Within PET-OMat-S (machine-learned potential), the (100) surface of AlCuNi (I4mm) (5.8 Å slab) is found to have a surface energy of 1.89 J/m². The (010) surface of MnP-type PdSi (3.4 Å slab) was studied in r²SCAN (remark: doubtful: it includes the strain energy of another functional's geometry), where its surface energy equals 1.42 J/m². The (110) surface of HfZrC2 (P4/mmm) (9.3 Å film) was studied in PET-OMAD-S (machine-learned potential), where its surface energy equals 1.86 J/m². Within GGA-PBE, the (110) surface of Li2LuMg (Fm-3m) (10.0 Å slab) is found to have a surface energy of 0.70 J/m². Within GGA-PBE, the (101) surface of L10 FeNi (12.4 Å slab) is found to have a surface energy of 2.13 J/m². Within MACE-MPA-0 (machine-learned potential), the (100) surface of Ti4CN (C2/m) (8.9 Å film) is found to have a surface energy of 2.02 J/m². Within GGA-PBEsol, the (001) surface of Ti2Pd3 (Cmcm) (6.8 Å film) is found to have a surface energy of 1.75 J/m². The (110) surface of NiPtCoMn (Pmm2) (6.4 Å slab) was studied in SevenNet-l3i5 (machine-learned potential), where its surface energy equals 1.65 J/m². The (100) surface of polar orthorhombic HfO2 (Pca21) (10.4 Å slab) was studied in PET-OMAD-S (machine-learned potential), where its surface energy equals 1.48 J/m². The (11-20) surface of PbSiC2 (R3m) (8.5 Å slab) was studied in r²SCAN+D3(BJ) (remark: doubtful: it includes the strain energy of another functional's geometry), where its surface energy equals 1.42 J/m². The (100) surface of Co2NbSbS2 (Pmn21) (7.2 Å slab) was studied in GGA-PBE (remark: doubtful: it includes the strain energy of another functional's geometry), where its surface energy equals -0.04 J/m². Within r²SCAN, the (010) surface of PdTiSi2 (Pmc21) (9.5 Å slab) is found to have a surface energy of 1.36 J/m².